Simulation summary

GGA-PBEsol run on Mg4SSeTe2 (#156) finished: electron effective mass = 0.20 mₑ
mBEEF run on In3AlAs2SbP (Cm) finished: electron effective mass = 0.05 mₑ